{"compound": "amorphous SiO2 with 4.1 OH per nm²", "system": "bis(cyclopentadienyl)ruthenium adsorbed on a full inhibitor layer of butylphosphonic acid (bound by BuPO3H2 + OH* → PC4H10O3* + H2O; 3.4 per nm²), less one molecule per cell,, 1.45 nm² cell", "method": "HSE06-D3(BJ)//r2SCAN+rVV10", "remark": "not checked against measurements; one patch of a glass that a learned potential made; the slab has a lower form", "molecular adsorption energy, E(surface + molecule) − E(surface) − E(molecule) [eV]": -0.98}